DFT (PBE) gives a neutral Va_Hf center in ordered Hf0.25Zr0.75O2 (space group P-4m2) (supercell size: 48 atoms) a net spin moment of the cell of 4.001 μB and a largest spin moment on one atom of 0.556 μB.
PBE+D3(BJ) predicts that a B_Be center in SiS2-type beryllium iodide (25% B doping) (remark: doubtful) has a net spin moment of the cell of 0.250 μB and a largest spin moment on one atom of 0.079 μB.
SCAN gives a neutral Va_Si center in L21 MnNi2Si (supercell size: 32 atoms) (remark: doubtful) a net spin moment of the cell of 34.09 μB.
DFT (PBE) gives F substituting for O in YAuO2 (space group P63/mmc) (under -1.5% of biaxial strain in the (0001) plane, 1 in 16) a net spin moment of the cell of 0.961 μB and a largest spin moment on one atom of 0.322 μB.
WC predicts that a neutral N vacancy (site 1 of 2) in β-Ge3N4 (space group P63/m) (28-atom cell) (remark: doubtful) has a net spin moment of the cell of 0.386 μB and a largest spin moment on one atom of 0.091 μB.
DFT (PBE) gives a neutral Al_Sb center in ordered AlP0.5Sb0.5 (space group P-4m2) (supercell size: 32 atoms) (remark: doubtful: the moment doesn't fit the electron count, so bands are partly filled on this k-mesh) a net spin moment of the cell of 1.555 μB and a largest spin moment on one atom of 0.105 μB.
DFT (LDA) predicts that an Al_Si center in ordered Ge1.5Si1.5N4 (space group R3) (1 out of 6) has a net spin moment of the cell of 1 μB and a largest spin moment on one atom of 0.131 μB.
DFT (PBEsol) gives a Ni_Co center (6-fold site) in tricobalt tetroxide (space group I41/amd) (1 out of 12) (remark: doubtful: a reported test of magnetic order or of stability may not show what is said of it) a net spin moment of the cell of 10.99 μB.
DFT (LDA) predicts that a Br_S center (site 1 of 2) in lithium hydrogen sulfide (space group Pmc21) (1 out of 8) has a net spin moment of the cell of 1 μB and a largest spin moment on one atom of 0.679 μB.
PW91+U predicts that a neutral Va_Mn center in manganese aluminum oxide spinel (space group Fd-3m) (supercell size: 56 atoms) (remark: doubtful: the moment doesn't fit the electron count, so bands are partly filled on this k-mesh) has a net spin moment of the cell of 5.407 μB and a largest spin moment on one atom of 4.485 μB.
DFT (LDA) gives a neutral N_i center in ordered In0.75Al0.25N (space group P3m1) (supercell size: 32 atoms) a net spin moment of the cell of 1.062 μB and a largest spin moment on one atom of 0.537 μB.
DFT (PBE) gives a neutral Ca vacancy in Sr2CaF6 (space group P-3m1) (36-atom cell) a net spin moment of the cell of 2 μB and a largest spin moment on one atom of 0.195 μB.
rVV10 gives a neutral Mo_Se center (next to 3 Mo) in ordered W0.5Mo0.5SSe (space group P3m1) (24-atom supercell at -1.5% (0001) epitaxial strain) a net spin moment of the cell of 2 μB and a largest spin moment on one atom of 1.521 μB.
PBE+D3(BJ) gives a neutral Va_Mo center (site 4 of 4) in ordered MoS0.25Se1.75 (space group P3m1) (supercell size: 36 atoms) (remark: doubtful: the moment doesn't fit the electron count, so bands are partly filled on this k-mesh) a net spin moment of the cell of 0.750 μB and a largest spin moment on one atom of 0.122 μB.
PBE+D3(BJ) predicts that an As_Te center (next to 3 Ga) in ordered In0.75Ga0.25Te0.5Se0.5 (space group P3m1) (1 out of 8) (remark: doubtful: the moment doesn't fit the electron count, so bands are partly filled on this k-mesh) has a net spin moment of the cell of 0.544 μB and a largest spin moment on one atom of 0.029 μB.
DFT (r2SCAN) predicts that a Hf_Y center in CaY2Se4 (space group I41/amd) (1 out of 8) (remark: doubtful: the moment doesn't fit the electron count, so bands are partly filled on this k-mesh) has a net spin moment of the cell of 0.667 μB and a largest spin moment on one atom of 0.247 μB.
DFT (PBEsol) predicts that a neutral Cu_Ga center in Ga2CuLiS4 (space group I-42m) (supercell size: 32 atoms) (remark: doubtful: the moment doesn't fit the electron count, so bands are partly filled on this k-mesh) has a net spin moment of the cell of 0.557 μB and a largest spin moment on one atom of 0.100 μB.
optB86b-vdW predicts that a neutral Va_Pb center in antiperovskite PbSr3O (space group Pm-3m) (supercell size: 40 atoms) (remark: doubtful: the moment doesn't fit the electron count, so bands are partly filled on this k-mesh) has a net spin moment of the cell of 1.5 μB and a largest spin moment on one atom of 0.026 μB.
DFT (PBE) gives a neutral Va_As center (site 3 of 7) in Al6GaAs7 (space group Cm) (supercell size: 42 atoms) (remark: doubtful: the moment doesn't fit the electron count, so bands are partly filled on this k-mesh) a net spin moment of the cell of 0.758 μB and a largest spin moment on one atom of 0.062 μB.
DFT (PBE) predicts that Zn substituting for Co in C15 TaCo2 (space group Fd-3m) (1 in 16) (remark: doubtful) has a net spin moment of the cell of 2.187 μB.
PBE+U predicts that a N_O center (site 1 of 3) in ordered PbZr0.5Ti0.5O3 (space group I4mm) (8.33% N doping) has a net spin moment of the cell of 1 μB and a largest spin moment on one atom of 0.606 μB.
DFT (PBEsol) predicts that a neutral Va_Ge center (site 1 of 5) in Ge5Si9 (space group P1) (supercell size: 28 atoms) (remark: doubtful) has a net spin moment of the cell of 0.443 μB and a largest spin moment on one atom of 0.065 μB.
DFT (PBE) predicts that a Lu_Zr center in calcium zirconium oxide (space group P3m1) (at a (0001) biaxial strain of +2% (ordered structure's axes), site fraction 1/6) has a net spin moment of the cell of 0.999 μB and a largest spin moment on one atom of 0.106 μB.
LDA+U gives a vanadium substitutional on Zr in ordered BaZr0.5Ti0.5O3 (space group Fm-3m) (1 out of 4) a net spin moment of the cell of 1 μB and a largest spin moment on one atom of 0.906 μB.